{"formula": "Cu in place of one Al atom 2.9 Å below the Al-terminated NiAl(100) surface", "xc": "rev-vdW-DF2", "remark": "this method missed its lab check on pure metals; the clean slab may be magnetic", "substitution energy (Cu taken from solid Cu, Al returned to solid Al) [eV]": 0.86}
{"formula": "Si-terminated IrSi(011) slab with Rh substituted at one Si site 4.5 Å below the surface", "case": "axes b < a < c", "xc": "rev-vdW-DF2", "remark": "this method missed its lab check on pure metals; a whole plane shifted sideways, so it may depend on the slab's size", "substitution energy (Rh taken from solid Rh, Si returned to solid Si) [eV]": 2.97}
{"formula": "single bromine atom in place of Si in the top plane of the Si/Ti-terminated C54 TiSi2 (131) surface", "case": "axes a < b < c, Br relaxes off the site", "xc": "rev-vdW-DF2", "remark": "this method missed its lab check on pure metals", "substitution energy (Br taken from gaseous HBr minus ½ H2, Si returned to solid Si) [eV]": -1.73, "segregation energy (from the like site 4.6 Å deep, negative if this site is favored) [eV]": -3.36}
{"formula": "one niobium atom incorporated on the aluminum sublattice of RhAl at 2.2 Å below the Al/Rh-terminated (110) face", "xc": "rev-vdW-DF2", "remark": "this method missed its lab check on pure metals", "substitution energy (Nb taken from solid Nb, Al returned to solid Al) [eV]": 1.31, "segregation energy (from the like site 4.3 Å deep, negative if this site is favored) [eV]": -0.48}
{"formula": "Sc in place of one Rh atom in the top plane of the Rh(111) surface", "xc": "BEEF-vdW on rescaled rev-vdW-DF2 geometries", "remark": "the same calculation in rev-vdW-DF2 missed its lab check on pure metals", "substitution energy (Sc taken from solid Sc, Rh returned to solid Rh) [eV]": -2.48, "segregation energy (from the like site 4.3 Å deep, negative if this site is favored) [eV]": -0.42}
{"formula": "Si/Ti-terminated (0001) face of Ti5Si3 with one silver atom substituted at a top-layer silicon site", "case": "Ag relaxes off the site", "xc": "BEEF-vdW on rescaled rev-vdW-DF2 geometries", "remark": "the same calculation in rev-vdW-DF2 missed its lab check on pure metals", "substitution energy (Ag taken from solid Ag, Si returned to solid Si) [eV]": 1.63, "segregation energy (from the like site 5.1 Å deep, negative if this site is favored) [eV]": -1.44}
{"formula": "F substituting for one Ni atom 1.7 Å beneath the (100) surface of ferromagnetic Ni", "xc": "rev-vdW-DF2", "remark": "this method missed its lab check on pure metals; metastable, as the impurity lies over 1 eV lower away from the site", "substitution energy (F taken from gaseous HF minus ½ H2, Ni returned to ferromagnetic solid Ni) [eV]": 3.02, "segregation energy (from the like site 5.2 Å deep, negative if this site is favored) [eV]": 0.05}
{"formula": "Si-terminated tetragonal MoSi2(112) surface with one Si atom at 2.5 Å depth replaced by H", "case": "H sits at the side of the vacancy, whose formation is included", "xc": "RPBE on rescaled rev-vdW-DF2 geometries", "remark": "the same calculation in rev-vdW-DF2 missed its lab check on pure metals; metastable, as a structure with a displaced host atom lies lower", "substitution energy (H taken from gaseous ½ H2, Si returned to solid Si) [eV]": 1.78, "segregation energy (from the like site 4.4 Å deep, negative if this site is favored) [eV]": -0.66}
{"formula": "substitutional Hf at the Zr site 4.6 Å below the Si-terminated ZrSi2(021) surface", "case": "axes c < a < b", "xc": "r²SCAN+rVV10 on rescaled rev-vdW-DF2 geometries", "remark": "the same calculation in rev-vdW-DF2 missed its lab check on pure metals", "substitution energy (Hf taken from solid Hf, Zr returned to solid Zr) [eV]": 0.27}
{"formula": "H_Rh substitutional defect 0.8 Å beneath the Si-terminated MnP-type RhSi(011) surface", "case": "axes b < a < c, H sits at the side of the vacancy, whose formation is included", "xc": "r²SCAN+rVV10 on rescaled rev-vdW-DF2 geometries", "remark": "the same calculation in rev-vdW-DF2 missed its lab check on pure metals; metastable, as the impurity lies lower away from the site", "substitution energy (H taken from gaseous ½ H2, Rh returned to solid Rh) [eV]": 2.32, "segregation energy (from the like site 3.3 Å deep, negative if this site is favored) [eV]": -0.61}
{"formula": "W on Zr's site in amorphous Cu50Zr50", "case": "mean over sites", "xc": "r²SCAN", "remark": "not checked against measurements; a learned potential made the glass; only 1 site gave a value", "substitution energy (against bulk W and bulk Zr) [eV]": 1.36}
{"formula": "Ru(10-10) with one Ru atom 0.7 Å below the surface replaced by Pd", "xc": "BEEF-vdW on rescaled rev-vdW-DF2 geometries", "remark": "the same calculation in rev-vdW-DF2 missed its lab check on pure metals", "substitution energy (Pd taken from solid Pd, Ru returned to solid Ru) [eV]": 0.08, "segregation energy (from the like site 4.6 Å deep, negative if this site is favored) [eV]": -0.44}